Formula; Symmetry; System; Theory; Remark; A_iso(¹⁷⁷Hf) [MHz]; Dipolar ¹⁷⁷Hf hyperfine coupling constant T (A∥ = a_iso + 2T) [MHz]
monoclinic HfO2; P21/c; Mg on Hf's site next to interstitial Cu, charge 0, spin 1/2, about C1 symmetry, nucleus: Hf with 7 O at 2.00 to 2.28 Å, 3.77 Å from the atom with the most spin; DD-PBE0 on HSE06 geometries; "hardly checked against measurements for such a metal; the isotropic part lacks core polarization"; 4.15; 0.80